## Hf3CN (space group C2/m, monoclinic), (111) slab
r2SCAN results
surface energy: 2.64 J/m²

## Mg4Ti2O3N3 (space group P-3m1, trigonal)
PBEsol results
magnetic moment: 0.00 μB per atom

## Gd3Si3B (space group Imm2, orthorhombic)
r2SCAN results
shear modulus: 74 GPa
Young's modulus: 178 GPa

## AgCuHgGeTe4 (space group I-4, tetragonal)
r2SCAN+rVV10 results
volume: 29.8 Å³ per atom

## bismuth antimonide (space group R3m, rhombohedral)
Meep, on r2SCAN results
wire-grid extinction ratio at 193 nm: 6.7 dB
wire-grid transmittance at 193 nm: 21 %

## La2Ti4O11 (space group P63, hexagonal)
HSE06, on the structure from r2SCAN, of the electrons alone, at long wavelengths results
birefringence in HSE06: 0.114
refractive index in HSE06: 2.374

## ZnIn2SnN4 (space group Pmn21, orthorhombic), temperature: 300, grain: 20, mass of: Zn, mass: 115.0
Boltzmann equation in r2SCAN+rVV10, with Zn's mass set to 115 results
share of the lattice thermal conductivity that is tunnelling between modes at 300 K by the Boltzmann equation in r2SCAN, with one element's mass changed: 0.40 %
share of the heat-carrying phonons' scattering that is by four-phonon collisions at 300 K by the Boltzmann equation in r2SCAN, with one element's mass changed: 5.4 %
free path beyond which half of the heat is carried at 300 K by the Boltzmann equation in r2SCAN, with one element's mass changed: 231.6 nm
lattice thermal conductivity along a at 300 K by the Boltzmann equation in r2SCAN, with one element's mass changed: 39.78 W/(m K)
lattice thermal conductivity along b at 300 K by the Boltzmann equation in r2SCAN, with one element's mass changed: 42.80 W/(m K)
lattice thermal conductivity along c at 300 K by the Boltzmann equation in r2SCAN, with one element's mass changed: 45.35 W/(m K)

## Sc3BN (space group R-3m, rhombohedral)
PBEsol results
bulk modulus: 109 GPa